Calculations on Ba2YNbO6 [Pn-3] with r2SCAN yield an electron band mass of 0.79 mₑ. Calculations on monoclinic Cu(O<sub>2</sub>)F<sub>3</sub> [No. 10] with r²SCAN+rVV10 yield an electron band mass of 2.90 mₑ. Calculations on monoclinic Na<sub>3</sub>ErBr<sub>6</sub> [No. 5] with r²SCAN+rVV10 yield an electron band mass of 1.60 mₑ. With r2SCAN, we obtain for tetragonal AgZnAsO<sub>4</sub> [No. 82] an electron band mass of 0.36 mₑ. With r²SCAN+rVV10, we obtain for rhombohedral RaSrTe<sub>2</sub> [No. 166] an electron band mass of 0.38 mₑ. Calculations on monoclinic Tl<sub>2</sub>AlPu<sub>3</sub>O<sub>12</sub> [No. 12] with r2SCAN yield an electron band mass of 5.40 mₑ. Calculations on orthorhombic Ti<sub>2</sub>Sn<sub>3</sub>O<sub>10</sub> [No. 35] with r2SCAN yield an electron band mass of 2.10 mₑ. With r²SCAN+U+rVV10, we obtain for triclinic C<sub>12</sub>H<sub>24</sub>Ca<sub>2</sub>CoN<sub>6</sub>O<sub>24</sub> [No. 2] an electron band mass of 49.00 mₑ. Calculations on monoclinic Ca<sub>2</sub>NiIrO<sub>6</sub> [No. 14] with r²SCAN+U yield an electron band mass of 4.80 mₑ. With r2SCAN, we obtain for monoclinic AgCrHfS<sub>4</sub> [No. 10] an electron band mass of 0.65 mₑ. Calculations on monoclinic Al<sub>2</sub>Si<sub>2</sub>O<sub>7</sub> [No. 12] with r2SCAN yield an electron band mass of 0.43 mₑ. Calculations on C15H20Cl2N2Ru [P-1] with r²SCAN+rVV10 yield an electron band mass of 5.20 mₑ.